DFT results

HfMoZrTiO8 (P2, No. 3); LDA; electronic DOS in a window of about ±0.4 eV centered on the Fermi energy 0.365 states/eV per atom; spin polarization near E_F 62.73 %; largest atomic spin magnetic moment 1.290 Bohr magnetons
MnFePtNi (P4mm, No. 99), +3% biaxial strain in the (100) plane, other dimensions held; LDA; electronic DOS in a window of about ±0.4 eV centered on the Fermi energy 0.977 states/eV per atom; largest atomic spin magnetic moment 3.058 Bohr magnetons; energy difference ΔE with respect to the unstrained lattice 32.76 meV/atom; ⟨σ_∥⟩ (tension positive) 13.71 GPa